Calculated properties

- MgPd5Cu2 [I4/mmm]: DFT-r2SCAN enthalpy of formation -0.3 eV/atom
- Hf3NbCN3 [Amm2]: DFT-HSE06 bulk modulus K 281 GPa
- Sc2HfPd [P4/mmm]: DFT (LDA) enthalpy of formation -0.4 eV/atom
- Ge2Ga2S5 [P-3m1], biaxially strained by -2.4% in the (0001) plane: r2SCAN+rVV10 (0001) out-of-plane strain 2.054 %